DFT results

Calculations on Mg₄Rh₂AlSi (P-6m2, no. 187) with r2SCAN yield an unscreened free-electron (Drude) plasma energy of 5.44 eV, a smallest principal Drude plasma energy ħω_p of 1.88 eV, a first (lowest) plasmon energy of 15.23 eV, a solar absorptance of an opaque sample of 42 %, a T_vis of a 10 nm film of 29 % and a width of the hyperbolic frequency range of 0.19 eV.

Calculations on La₆Zn₅Bi (Cmmm, no. 65) with r2SCAN yield an unscreened free-electron (Drude) plasma energy of 2.33 eV, a smallest principal Drude plasma energy ħω_p of 2.28 eV, a first (lowest) plasmon energy of 11.97 eV, a plasmonic figure of merit −ε′/ε″ at 633 nm of 0.32, a solar absorptance of an opaque sample of 40 % and a T_vis of a 10 nm film of 26 %.

With r2SCAN, we obtain for Ti₆CrRh₅ (Cmmm, no. 65) an unscreened free-electron (Drude) plasma energy of 4.02 eV, a smallest principal Drude plasma energy ħω_p of 3.36 eV, a first (lowest) plasmon energy of 10.57 eV, a solar absorptance of an opaque sample of 41 %, a T_vis of a 10 nm film of 18 % and a width of the hyperbolic frequency range of 0.00 eV.

With r2SCAN, we obtain for La₃Rh₂Ga₃ (P-62m, no. 189) an unscreened free-electron (Drude) plasma energy of 3.44 eV, a smallest principal Drude plasma energy ħω_p of 2.78 eV, a first (lowest) plasmon energy of 6.13 eV, a plasmonic figure of merit −ε′/ε″ at 633 nm of 0.36, a solar absorptance of an opaque sample of 39 % and a T_vis of a 10 nm film of 29 %.